Calculated properties

With r2SCAN+D3, we obtain for SrAl2O4 (P21) an enthalpy of formation of -3.35 eV/atom. In the lab, it shows a formation enthalpy of -2338.9 kJ/mol (α, 298 K).

Calculations on ruthenium(IV) oxide (RuO$_2$) (P4$_2$/mnm, #136) with HSE06+D3 yield a cell parameter a of 4.473 Å and a unit-cell parameter c of 3.087 Å. In experiments on RuO2 (P42/mnm), a = 4.51, c = 3.11 Å (tetragonal).

With an optimally tuned hybrid with spin-orbit coupling, we obtain for zircon-type yttrium orthovanadate (on the r2SCAN structure) a theoretical energy gap of 5.17 eV. Experiment gives it a band gap of 3.5 eV (host of activated phosphor).

With r2SCAN+rVV10, we obtain for xenotime erbium phosphate a highest vibrational frequency at Γ including longitudinal-transverse optical splitting of 1197 1/cm.